Simulation summary

formula  symmetry  case  theory  remark  result
ZrAu3  Pmmn  with the a axis shorter than b  TASK  not checked against measurements  ballistic conductance per area (across the (111) plane) 0.527 ×10¹⁵ S/m²; ballistic conductance per area (mean over all planes) 0.547 ×10¹⁵ S/m²
Lu3Ni8Al  P63/mmc  r2SCAN structure  hybrid DFT (HSE06)  -  ballistic conductance per area (across the (0001) plane) 0.502 ×10¹⁵ S/m²; ballistic conductance per area (across the (10-10) plane) 0.322 ×10¹⁵ S/m²; ballistic conductance per area (across the (11-20) plane) 0.326 ×10¹⁵ S/m²; ballistic conductance per area (across the (10-11) plane) 0.350 ×10¹⁵ S/m²
Li2Si  R-3m  r2SCAN structure  hybrid DFT (HSE06)  -  ballistic conductance per area (across the (0001) plane) 0.190 ×10¹⁵ S/m²; ballistic conductance per area (across the (10-10) plane) 0.387 ×10¹⁵ S/m²; ballistic conductance per area (across the (11-20) plane) 0.381 ×10¹⁵ S/m²; ballistic conductance per area (across the (10-11) plane) 0.381 ×10¹⁵ S/m²
Mg5Tl2  Ibam  r2SCAN structure, axes c < a < b  DFT (r2SCAN)  -  ballistic conductance per area (across the (001) plane) 0.449 ×10¹⁵ S/m²; ballistic conductance per area (across the (100) plane) 0.423 ×10¹⁵ S/m²; ballistic conductance per area (across the (010) plane) 0.465 ×10¹⁵ S/m²; ballistic conductance per area (across the (110) plane) 0.450 ×10¹⁵ S/m²; ballistic conductance per area (across the (101) plane) 0.456 ×10¹⁵ S/m²; ballistic conductance per area (across the (011) plane) 0.451 ×10¹⁵ S/m²